{"formula": "Y3Ir3Al", "sg": "Cmcm", "xc": "r2SCAN", "electronic density of states at the Fermi level N(EF) [per eV per atom]": 0.53}
{"formula": "Y2Pt3Zn5", "sg": "Cmc21", "xc": "r2SCAN", "electronic density of states at the Fermi level N(EF) [per eV per atom]": 0.40}
{"formula": "CuNiMn4Se8", "sg": "F-43m", "xc": "r2SCAN", "electronic density of states at the Fermi level N(EF) [per eV per atom]": 0.48}
{"formula": "Y5Pd2Au", "sg": "I4/mcm", "xc": "r2SCAN", "electronic density of states at the Fermi level N(EF) [per eV per atom]": 0.86}